When F interstitial in amorphous InGaZnO$_4$ (cooling rate 270 K/ps) (mean across sites) is calculated with HSE06 (relaxed in HSE06) + transition-state theory with r2SCAN prefactors (remark: a learned potential made the glass; not checked against measurements; a lower hop is often missed; one hop doesn't show how mobile it is), the log10 Γ for the lowest-barrier hop of F to another site, Γ in s⁻¹, q = -1, 100 °C is 0.1, the log10 Γ for the lowest-barrier hop of F to another site, Γ in s⁻¹, q = -1, 250 °C is 3.8 and the log10 Γ for the lowest-barrier hop of F to another site, Γ in s⁻¹, q = -1, 400 °C is 5.8.